{"formula": "H1 La1 S1", "sg": "P4/nmm", "xc": "SevenNet-0 (machine-learned potential)", "C44 [GPa]": 35.61, "Poisson's ratio (Voigt–Reuss–Hill average)": 0.312, "longitudinal wave velocity of the polycrystalline aggregate [km s⁻¹]": 4.979, "v_t (polycrystal) [km s⁻¹]": 2.604, "Debye temperature from elastic wave velocities [K]": 328.8}
{"formula": "Pb1 Se1 Sn1 Te1", "sg": "R3m", "xc": "rVV10", "formation energy from the elements [eV atom⁻¹]": -0.4}
{"formula": "Ge2 Pb1 Si1", "sg": "P-4m2", "case": "on the lattice of SnSiGe2", "xc": "DFT (LDA)", "DOS within ~0.2 eV of E_F [states/eV per atom]": 0.084}
{"formula": "cobalt (Co)", "sg": "Fm-3m", "case": "spins alternating (111) planes", "xc": "PW91", "net magnetization [μ_B/atom]": 0.0, "observed": "Co (close-packed cubic, Fm-3m): saturation moment per atom 1.7 μB"}